First-principles data

Q: What does PBE+U give for a two-dimensional crystal of Cr$_4$O$_4$Br$_3$Cl?
A: The largest local magnetic moment (spin contribution) is 2.966 Bohr magnetons.

Q: What does LDA give for F substituting for O (6-fold site) in Sr2HfRuO6 (I4/m) (4.17% F)?
A: The largest local magnetic moment (spin contribution) is 0.925 Bohr magnetons.